Simulation summary

We ran DFT (r2SCAN) on cubic MnCoRhSb (space group F-43m) and found that its plasma frequency is 5.02 eV, its rms Fermi velocity is 8.58 ×10⁵ m/s, its resistivity times mean free path is 16.8 ×10⁻¹⁶ Ω m² and its spin polarisation of current is 100 %.
We ran DFT (r2SCAN) on tetragonal HfPd<sub>7</sub> (space group I4/mmm) and found that its shear modulus is 69.8 GPa, its Young's modulus is 186 GPa, its Poisson ratio is 0.33, its density is 12.4 g/cm³, its hydrostatic bulk modulus is 184 GPa and its universal anisotropy index is 0.81.
When monoclinic C<sub>12</sub>H<sub>9</sub>FN<sub>2</sub>O (space group Cc) is calculated with r2SCAN+rVV10, the bulk over shear modulus is 2.61, the longitudinal sound speed is 3.72 km/s, the transverse sound speed is 1.87 km/s, the mean sound speed is 2.10 km/s, the Debye temperature is 293 K and the minimum lattice thermal conductivity is 0.91 W/(m K).
When orthorhombic (H<sub>3</sub>O)BePO<sub>4</sub> (space group Pna2<sub>1</sub>) is calculated with DFT (r2SCAN), the nearest neighbours (H–O) is 0.99 Å, the nearest neighbours (P–O) is 1.49 Å and the nearest neighbours (Be–O) is 1.58 Å.
We ran r2SCAN+rVV10 on monoclinic BaLaBi<sub>2</sub>Se<sub>6</sub> (space group P2<sub>1</sub>/c) and found that its volume is 29 Å³/atom.
We ran r2SCAN+U on tetragonal CdAlCrO<sub>4</sub> (space group P4<sub>1</sub>22) and found that its formation energy is -2.5 eV/atom.
We ran DFT (r2SCAN) on orthorhombic Cs<sub>2</sub>KF<sub>3</sub> (space group Immm) and found that its distance to the next valence band is 0.01 eV.
We ran DFT (r2SCAN) on monoclinic Y<sub>2</sub>CuIn<sub>3</sub> (space group Cm) and found that its resistivity times mean free path along worst axis is 24.4 ×10⁻¹⁶ Ω m² and its spin polarisation of current is 13 %.
When orthorhombic Sc<sub>2</sub>CoPtGa<sub>4</sub> (space group Amm2) is calculated with DFT (r2SCAN), the states at the Fermi level is 0.51 per eV per atom.
When Li2CaMg10 (space group Fmmm) is calculated with DFT (r2SCAN), the resistivity times mean free path along worst axis is 14.8 ×10⁻¹⁶ Ω m².
When Ce4AmO9 (space group Imm2) is calculated with r2SCAN+U, the computed band gap with spin-orbit coupling is 0.00 eV.
We ran DFT (r2SCAN) on tetragonal SrMnGa<sub>2</sub>Ge (space group P4/mmm) and found that its net magnetic moment is 0.0 μB/atom.
When rhombohedral Ba<sub>4</sub>HfS<sub>6</sub> (space group R-3c) is calculated with r2SCAN+rVV10, the electrons per atom (filled shells, Ba 5p) is 6.0, the band centre from the valence band top (filled shells, Ba 5p) is -11.89 eV, the electrons per atom (filled shells, Hf 5d) is 2.6, the electrons per atom (filled shells, S 3p) is 5.2 and the band centre from the valence band top (filled shells, S 3p) is -1.50 eV.
We ran r2SCAN+U shifted to the HSE06 gap on monoclinic NiCo<sub>3</sub>O<sub>8</sub> (space group C2/m) and found that its refractive index at long wavelengths is 2.82, its electronic permittivity is 7.95, its refractive index at 589 nm is 3.16, its birefringence at long wavelengths is 0.064, its birefringence at 589 nm is 0.051 and its onset of direct absorption at 1 per μm is 2.66 eV.
When orthorhombic MnRhGe (space group Pnma) is calculated with DFT (r2SCAN), the plasma frequency is 3.08 eV, the rms Fermi velocity is 4.60 ×10⁵ m/s, the resistivity times mean free path is 25.9 ×10⁻¹⁶ Ω m², the lowest plasma frequency is 3.06 eV, the highest plasma frequency is 3.09 eV and the resistivity times mean free path along best axis is 25.0 ×10⁻¹⁶ Ω m².
We ran DFT (r2SCAN) on monoclinic La<sub>3</sub>Mg<sub>2</sub>Sn<sub>4</sub> (space group C2/m) and found that its states at the Fermi level is 0.42 per eV per atom.
When LaMgCdGe2 (space group I-4m2) is calculated with DFT (r2SCAN), the mean Bader basin volume (La) is 24.4 Å³, the mean Bader basin volume (Mg) is 6.8 Å³, the mean Bader basin volume (Cd) is 24.6 Å³ and the mean Bader basin volume (Ge) is 28.7 Å³.
We ran DFT (r2SCAN) on monoclinic VCo<sub>2</sub>Ni<sub>8</sub> (space group C2/m) and found that its site moments (V) is -0.50 μB and its site moments (Co) is 2.01 μB.
When Ti2PdPt2 (space group P4/mbm) is calculated with DFT (r2SCAN), the interband ε2 (3 eV) is 18 and the interband ε2 (5 eV) is 11.
We ran DFT (r2SCAN) on monoclinic Y<sub>8</sub>RuAu<sub>2</sub> (space group C2/m) and found that its net spin moment (with spin-orbit coupling) is 0.64 μB per formula unit.
When triclinic C<sub>9</sub>H<sub>15</sub>N<sub>3</sub>O<sub>6</sub>S (space group P-1) is calculated with r2SCAN+rVV10, the mean Bader charge (C) is 0.60 e, the mean Bader charge (H) is 0.39 e, the mean Bader charge (O) is -1.28 e, the mean Bader charge (N) is -1.25 e and the mean Bader charge (S) is 0.20 e.
We ran DFT (r2SCAN) on tetragonal Hf<sub>3</sub>Mn<sub>2</sub>Fe (space group P4/mmm) and found that its electrons per atom (filled shells, Hf 5d) is 3.2, its band centre from the Fermi level (filled shells, Hf 5d) is -2.18 eV, its electrons per atom (filled shells, Mn 3d) is 5.7, its band centre from the Fermi level (filled shells, Mn 3d) is -2.31 eV, its electrons per atom (filled shells, Fe 3d) is 6.9 and its band centre from the Fermi level (filled shells, Fe 3d) is -1.66 eV.
We ran DFT (r2SCAN) on Pb2PdUS5 (space group Cmc2_1) and found that its formation energy is -0.9 eV/atom.
We ran r2SCAN+rVV10 on monoclinic Li<sub>2</sub>Tl<sub>2</sub>PuSe<sub>4</sub> (space group C2/m) and found that its electron density of states mass is 6.1 m_e, its effective density of conduction states at 300 K is 3.8e+20 per cm³, its distance to the next conduction band of its spin is 0.08 eV, its hole mass is 0.97 m_e, its hole density of states mass is 1.2 m_e and its effective density of valence states at 300 K is 3.3e+19 per cm³.
We ran DFT (r2SCAN) on tetragonal Nb<sub>2</sub>Pd<sub>9</sub>Pt (space group P4/mmm) and found that its mean Bader charge (Nb) is 1.53 e, its mean Bader charge (Pd) is -0.30 e and its mean Bader charge (Pt) is -0.37 e.
When triclinic C<sub>12</sub>H<sub>16</sub>N<sub>2</sub>OS (space group P-1) is calculated with r2SCAN+rVV10, the electron density of states mass is 4.8 m_e, the effective density of conduction states at 300 K is 2.7e+20 per cm³, the distance to the next conduction band is 0.18 eV, the hole mass is 40 m_e, the hole density of states mass is 16 m_e and the effective density of valence states at 300 K is 1.6e+21 per cm³.
When trigonal Na<sub>2</sub>CoAuH<sub>6</sub> (space group P-3m1) is calculated with DFT (r2SCAN), the energy above hull is 51 meV/atom, the cohesive energy is 2.59 eV/atom, the density is 4.66 g/cm³ and the formation energy with spin-orbit coupling is -0.159 eV/atom.
We ran hybrid DFT (HSE06) on trigonal PbRhIO<sub>6</sub> (space group P312) and found that its computed least direct gap is 2.94 eV, its computed band gap with spin-orbit coupling is 2.12 eV and its computed least direct gap with spin-orbit coupling is 2.60 eV.
When CaSn2S3 (space group P-3m1) is calculated with r2SCAN shifted to the HSE06 gap, the computed onset above band gap is 0.59 eV, the onset of direct absorption at 10 per μm is 2.23 eV, the direct absorption at 589 nm is 7.0 per μm and the efficiency of an ideal solar cell 0.5 μm thick by direct absorption is 19.3 %.
When Hf3Zr5N2 (space group Ibam) is calculated with DFT (r2SCAN), the interband ε2 (3 eV) is 11 and the interband ε2 (5 eV) is 7.9.
When CuC5NH3I4 (space group P-1) is calculated with r2SCAN+rVV10, the electron density of states mass is 2.9 m_e, the effective density of conduction states at 300 K is 1.3e+20 per cm³, the distance to the next conduction band is 0.58 eV, the hole mass is 1.7 m_e, the hole density of states mass is 3.1 m_e and the effective density of valence states at 300 K is 1.4e+20 per cm³.
When rhombohedral MgRh<sub>3</sub>Si<sub>7</sub> (space group R-3c) is calculated with DFT (r2SCAN), the states at the Fermi level per eV per atom of its element (Rh 4d) is 0.15 and the states at the Fermi level per eV per atom of its element (Si 3p) is 0.20.